Computed values

MgScInC2 (P-4m2) by DFT (PBEsol) → shear modulus (Hill average) 38.78 GPa, Young's modulus (Hill average) 101.4 GPa, elastic constant C11 136.5 GPa, elastic constant C12 95.61 GPa, elastic constant C13 26.39 GPa, elastic constant C33 217.6 GPa
PdPtGe (Pm) by MACE-MPA-0 (machine-learned potential) → shear modulus (Hill average) 38.51 GPa, Young's modulus (Hill average) 107.6 GPa, Poisson's ratio (Hill average) 0.397
RhCo (P63/mmc) by PET-OMat-S (machine-learned potential) → shear modulus (Hill average) 101.8 GPa, Young's modulus (Hill average) 243.3 GPa, elastic constant C11 286.2 GPa, elastic constant C12 65.87 GPa, elastic constant C13 45.27 GPa, elastic constant C33 309.3 GPa
AlB5N6 (P-62m) by r2SCAN+rVV10 → shear modulus (Hill average) 74.65 GPa, Young's modulus (Hill average) 189.0 GPa
Ag4Zn2Si2S5O3 (P1) by MACE-MPA-0+D3(BJ) (machine-learned potential) → shear modulus (Hill average) 15.60 GPa, Young's modulus (Hill average) 42.81 GPa, highest zone-centre vibration of the computed cell 876.6 cm⁻¹, energy of mixing from Ag2ZnSiO4 and Ag2ZnSiS4 in the Pc structure 18.98 meV/atom, Poisson's ratio (Hill average) 0.372, longitudinal speed of sound in a polycrystal 3.949 km/s
half-Heusler ScPdSb by DFT (PBEsol) → shear modulus (Hill average) 51.06 GPa, Young's modulus (Hill average) 132.9 GPa, elastic constant C11 164.3 GPa, elastic constant C12 84.82 GPa, elastic constant C44 60.36 GPa, Poisson's ratio (Hill average) 0.301
GaH3 (Fd-3m) by PET-OMat-S (machine-learned potential) → shear modulus (Hill average) 26.37 GPa, Young's modulus (Hill average) 61.35 GPa, elastic constant C11 58.46 GPa, elastic constant C12 16.29 GPa, elastic constant C44 30.63 GPa
Ga2Al2SiO8 (Cm) by SevenNet-0+D3(BJ) (machine-learned potential) → shear modulus (Hill average) 86.05 GPa, Young's modulus (Hill average) 220.9 GPa, Poisson's ratio (Hill average) 0.284
LaPd2Pt3 (Cmmm) by PET-OMat-S (machine-learned potential) → shear modulus (Hill average) 56.65 GPa, Young's modulus (Hill average) 151.0 GPa, highest zone-centre vibration of the computed cell 244.2 cm⁻¹, energy of mixing from LaPd5 and LaPt5 in the P6/mmm structure 15.49 meV/atom, Poisson's ratio (Hill average) 0.332, longitudinal speed of sound in a polycrystal 4.056 km/s
Si2GeC (P-4m2) by PET-OMat-S (machine-learned potential) → shear modulus (Hill average) 51.84 GPa, Young's modulus (Hill average) 135.0 GPa, Poisson's ratio (Hill average) 0.302, longitudinal speed of sound in a polycrystal 6.928 km/s, transverse speed of sound in a polycrystal 3.689 km/s, elastic Debye temperature 493.8 K
ordered Li0.5Na1.5O (Ibam) by MACE-MPA-0 (machine-learned potential) → shear modulus (Hill average) 8.67 GPa, Young's modulus (Hill average) 23.99 GPa, highest zone-centre vibration of the computed cell 451.2 cm⁻¹, Poisson's ratio (Hill average) 0.383, longitudinal speed of sound in a polycrystal 4.867 km/s, transverse speed of sound in a polycrystal 2.120 km/s
TiMoFe2 (P4/mmm) by PET-OMat-S (machine-learned potential) → shear modulus (Hill average) 86.86 GPa, Young's modulus (Hill average) 227.1 GPa, elastic constant C11 302.2 GPa, elastic constant C12 99.65 GPa, elastic constant C13 166.8 GPa, elastic constant C33 313.5 GPa
Sn2GeS2Se4 (Cm) by PET-MAD-S 1.6+D3(BJ) (machine-learned potential) → shear modulus (Hill average) 18.84 GPa, Young's modulus (Hill average) 48.57 GPa, Poisson's ratio (Hill average) 0.289
ordered Ge0.75Si0.25O2 (C2/m) by SevenNet-l3i5+D3(BJ) (machine-learned potential) → shear modulus (Hill average) 140.8 GPa, Young's modulus (Hill average) 352.2 GPa
PtPd2NiSi2Ge2 (Pm) by PET-OMat-S (machine-learned potential) → shear modulus (Hill average) 51.82 GPa, Young's modulus (Hill average) 138.3 GPa, highest zone-centre vibration of the computed cell 344.9 cm⁻¹, energy of mixing from PtPd2NiGe4 and PtPd2NiSi4 in the Pm structure 9.137 meV/atom
Mg2CdHgI8 (Pm) by PET-MAD-S 1.6+D3(BJ) (machine-learned potential) → shear modulus (Hill average) 5.73 GPa, Young's modulus (Hill average) 14.93 GPa, highest zone-centre vibration of the computed cell 301.5 cm⁻¹, energy of mixing from MgHgI4 and MgCdI4 in the P21/m structure 0.356 meV/atom
In3AlGa2N6 (P31m) by GFN1-xTB (tight binding) → shear modulus (Hill average) 36.53 GPa, Young's modulus (Hill average) 95.92 GPa, highest zone-centre vibration of the computed cell 493.9 cm⁻¹
TiIrSi2 (Pmn21) by PET-OMat-S (machine-learned potential) → shear modulus (Hill average) 35.94 GPa, Young's modulus (Hill average) 100.9 GPa, Poisson's ratio (Hill average) 0.404, longitudinal speed of sound in a polycrystal 5.075 km/s, transverse speed of sound in a polycrystal 2.039 km/s, elastic Debye temperature 283.8 K
Pb2Sn4S3Se3 (Pm) by PET-OMat-S (machine-learned potential) → shear modulus (Hill average) 16.72 GPa, Young's modulus (Hill average) 43.42 GPa, Poisson's ratio (Hill average) 0.298
YScF6 (Fm-3m) by PET-MAD-S 1.6 (machine-learned potential) → shear modulus (Hill average) 34.71 GPa, Young's modulus (Hill average) 91.80 GPa, highest zone-centre vibration of the computed cell 618.1 cm⁻¹, Poisson's ratio (Hill average) 0.322
In2CTe (R3m) by PET-MAD-S 1.6 (machine-learned potential) → shear modulus (Hill average) 26.72 GPa, Young's modulus (Hill average) 69.18 GPa, elastic constant C11 113.0 GPa, elastic constant C12 33.31 GPa, elastic constant C13 28.63 GPa, elastic constant C33 99.49 GPa
Cd4S3O (Pm-3m) by DFT (PBEsol) → shear modulus (Hill average) 39.22 GPa, Young's modulus (Hill average) 103.0 GPa, highest zone-centre vibration of the computed cell 287.0 cm⁻¹, Poisson's ratio (Hill average) 0.313, longitudinal speed of sound in a polycrystal 4.725 km/s, transverse speed of sound in a polycrystal 2.467 km/s
Bi3SbSeTe5 (Pm) by PET-OMat-S+D3(BJ) (machine-learned potential) → shear modulus (Hill average) 18.46 GPa, Young's modulus (Hill average) 47.34 GPa
InGa2AlSbAs3 (Cm) by SevenNet-l3i5 (machine-learned potential) → shear modulus (Hill average) 24.52 GPa, Young's modulus (Hill average) 63.69 GPa, highest zone-centre vibration of the computed cell 304.6 cm⁻¹, energy of mixing from InGa2AlSb4 and InGa2AlAs4 in the Cm structure 5.668 meV/atom, Poisson's ratio (Hill average) 0.299, Vickers hardness (empirical estimate) 3.703 GPa